Calculated properties

crystal; case; method; remark; result
regular As-As bond with an added F atom near the Al2O3/As-terminated GaAs(001) interface; 1.0 Å into the GaAs from interface 1, the upper As-terminated (001) face of GaAs against Al2O3; r2SCAN; "one site in one model; one charge is only metastable; the passivant doesn't stay bonded at the defect; the defect moves or rebonds away from this site; includes a wider rearrangement of the stack; the same calculation in HSE06 missed its lab check"; ε(0/-1) − E_VBM, GaAs -0.36 eV
single O vacancy near where HfO2 meets the Ga-terminated (001) face of GaAs; 0.4 Å into the amorphous HfO2 from interface 2, the lower cation-terminated (001) face of GaAs against HfO2, at a site bonded to 2 Ga + 1 Hf; HISS; "one site in one model; one charge is only metastable; the same calculation in HSE06 missed its lab check"; "ε(+1/0) − E_VBM, GaAs -0.02 eV; ε(0/-1) − E_VBM, GaAs 2.08 eV; ε(0/-2) − E_VBM, GaAs 2.00 eV; ε(-1/-2) − E_VBM, GaAs 1.92 eV"